Simulation summary

Q: What does LAK on r2SCAN geometries give for an O atom (of a hydroxyl; neighbours Zn at 2.03 Å (which has 5 O), In at 2.14 Å (3 O); H at 0.977 Å; 0.98 Å from the defect) at interstitial H (charge -1; as a hydroxyl; nearest metals Zn at 2.5 Å, Ga at 2.5 Å, In at 2.6 Å, In at 2.7 Å and Zn at 3.0 Å) in low-density non-crystalline InGaZnO4 (mass density 5.24 g/cm³) (remark: such values missed their lab check; a learned potential made the glass; metals trap two of the electrons, and in HSE06 such forms are almost never as stable as charge +1; includes a lasting rearrangement of the glass)?
A: The quadrupole coupling C_Q of ¹⁷O is -6.38 MHz and the field-gradient asymmetry η is 0.20.